DFT results

crystal	symmetry	system	functional	lowest optical phonon at the zone centre (negative if imaginary) [cm⁻¹]
CdRbSb	P4/nmm	biaxial ε∥ = -1.2%, (001) plane	LDA	32.17
PbLi₃	Fm-3m	using the Li₃Ge cell parameters	revPBE+D3(BJ)	315.0
ordered PbZr₀.₅Ti₀.₅O₃	Pmm2	-	MACE-MPA-0+D3(BJ) (machine-learned potential)	17.58
In3GaSbAs3	R3m	-	PET-OMat-S (machine-learned potential)	33.59
NbSiAs	P4/nmm	-	PBEsol	103.8
MoSb	P-6m2	-	PBEsol	237.2
SnHfS₂Se₂	P3m1	uniaxial strain ε = -1.5% along [11-20]	rVV10	18.56
ordered Sn₀.₂₅Si₀.₇₅	P-4m2	-	MACE-MPA-0 (machine-learned potential)	109.8
gallium selenide	-	isolated sheet, biaxially strained in plane by +1%	r2SCAN	58.32
CdZnSeTe	P3m1	+1% biaxial strain in the (0001) plane	Stillinger-Weber (force field)	68.88
CuSr₂AsO₆	Fm-3m	-	PBEsol	39.00
titanium nitride	-	uniaxial strain ε = +1% along [001]	PBE+D3(BJ)-ATM	501.3